DFT results

r2SCAN gives a gallium vacancy in β-Ga$_{2}$O$_{3}$ (#12) (on Ga bonded to 4 O at 1.84 Å on average, magnetization 1 μB per cell at charge -2 and 0 μB per cell at charge -3, not the lowest-energy form at charge -3) (remark: one charge is never the lowest (negative U)) a ΔQ in the one-dimensional configuration coordinate diagram (-2/-3) of 2.31 amu^½ Å and a max. atomic displacement, -2/-3 of 0.17 Å.
HISS gives carbon at an interstitial site in beta-Si$_{3}$N$_{4}$ (#176) (M$_{tot}$ = 1 μ_B at q = -1, M$_{tot}$ = 0 μ_B at q = -2, metastable state at q = -2) a ΔQ in the one-dimensional configuration coordinate diagram (-1/-2) of 4.46 amu^½ Å and a max. atomic displacement, -1/-2 of 0.67 Å.
r2SCAN predicts that Mn on Ga's site in zinc-blende GaAs (F-43m) (net spin 4 μB at charge 0 and 5 μB at charge -1) (remark: depends on the cell's size) has a ΔQ in the one-dimensional configuration coordinate diagram (0/-1) of 1.11 amu^½ Å and a max. atomic displacement, 0/-1 of 0.04 Å.
HSE06 predicts that interstitial H near the interfaces of SiO$_{2}$ on 4H-SiC(0001) and (000-1) (4.1 Å into the amorphous SiO2 from interface 2, the C face, (000-1), of 4H-SiC against SiO2, bonded to 1 O at charge +1, bonded to 1 Si at charge -1) (remark: one site in one model; one charge is only metastable; this method missed its lab check; includes rebonding) has a ΔQ = (Σ m$_{i}$ ΔR_i²)^½ between charge states +1 and 0 of 4.5 amu^½ Å.
r2SCAN predicts that Be on In's site in bixbyite In2O3 (Ia-3) (on the In site with 6 O neighbours at a mean 2.19 Å, net spin 2 μB at charge +1 and 1 μB at charge 0) (remark: the same atoms are lower as another defect) has a ΔQ in the one-dimensional configuration coordinate diagram (+1/0) of 2.43 amu^½ Å and a max. atomic displacement, +1/0 of 0.14 Å.
HSE06 predicts that Sr on Ga's site in wurtzite GaN (P63mc) (net spin 2 μB at charge +1 and 1 μB at charge 0) has a ΔQ in the one-dimensional configuration coordinate diagram (+1/0) of 2.26 amu^½ Å and a max. atomic displacement, +1/0 of 0.16 Å.
HSE06 gives a manganese dopant on a silicon site in 4H-SiC (#186) (Si_k site, net magnetic moment 3 μB when the charge is 0 and 4 μB when it is -1) a ΔQ in the one-dimensional configuration coordinate diagram (0/-1) of 0.68 amu^½ Å and a max. atomic displacement, 0/-1 of 0.09 Å.
DD-r²SCAN predicts that a carbon dopant on a nitrogen site in AlN (aluminum nitride) (net magnetization 1 μB (q = 0), 0 μB (q = -1)) (remark: this level is far from its measurements) has a ΔQ in the one-dimensional configuration coordinate diagram (0/-1) of 1.15 amu^½ Å and a max. atomic displacement, 0/-1 of 0.10 Å.
DD-r²SCAN gives a tantalum dopant on a silicon site in zinc blende SiGe (ordered compound, not a random alloy, M$_{tot}$(q = +1) = 0 μB, M$_{tot}$(q = 0) = 1 μB, q = +1 in a local, not global, energy minimum) a ΔQ in the one-dimensional configuration coordinate diagram (+1/0) of 0.80 amu^½ Å and a max. atomic displacement, +1/0 of 0.03 Å.
HISS gives a silicon dopant on a zirconium site in monoclinic ZrO$_{2}$ (#14) (net magnetization 1 μB (q = -1), 0 μB (q = -2)) a ΔQ in the one-dimensional configuration coordinate diagram (-1/-2) of 1.76 amu^½ Å and a max. atomic displacement, -1/-2 of 0.14 Å.
r2SCAN gives Ag on Hf's site in monoclinic HfO2 (P21/c) (net spin 0 μB at charge -1 and 1 μB at charge -2) a ΔQ in the one-dimensional configuration coordinate diagram (-1/-2) of 3.22 amu^½ Å and a max. atomic displacement, -1/-2 of 0.25 Å.
HISS predicts that a molybdenum substitutional in C (#227) (net magnetization 0 μB (q = +2), 1 μB (q = +1)) has a ΔQ in the one-dimensional configuration coordinate diagram (+2/+1) of 5.47 amu^½ Å and a max. atomic displacement, +2/+1 of 0.53 Å.